tetragonal Y2CoCuC (space group P4/mmm, #123); r2SCAN meta-GGA; density of electronic states g(E) within roughly 0.2 eV on either side of the Fermi level: 0.363 states/eV per atom; Drude plasma energy ħω_p averaged over directions: 3.956 eV; in-plane Drude plasma frequency: 3.535 eV; unscreened plasma frequency along c: 4.685 eV; orientation-averaged ρλ product: 16.73 10⁻¹⁶ Ω m²; ρλ perpendicular to the c-axis: 20.98 10⁻¹⁶ Ω m²
trigonal SrCaNI (space group P-3m1, #164); AM05 (remark: doubtful); directional harmonic mean hole mass ⟨1/mh*⟩⁻¹: 4.015 m_0